Computed values

| Formula | Symmetry | Functional | Remark | Enthalpy of mixing ΔH_mix from the I4/mmm end members Ti₃Ru₄Al and Ti₃Co₄Al [meV atom⁻¹] |
|---|---|---|---|---|
| intermetallic Ti₃Co₃RuAl | C222₁, #20 | r²SCAN+rVV10 | doubtful: it includes the strain energy of another functional's geometry | 18.09 |